DFT results

cubic BN, doped with 10^18.78 cm⁻³ Be, grown at 1700 °C with anion share 1 | HSE06 (33% exact exchange in cubic BN) defect energies in mass action | log10 hole carrier concentration (cm-3) 17.48 | log10 of the compensating charge density in e/cm³ 13.82 | chemical potential excess over saturation 0.0869 eV
CuGaSe2:Li ([Li] = 10^19 cm⁻³, growth temperature 850 °C, anion share 1, Cu share 1) | VASP (PBEsol with hybrid band edges) | log10 hole carrier concentration (cm-3) 18.38 | log10 of the compensating charge density in e/cm³ 20.37 | chemical potential excess over saturation -0.641 eV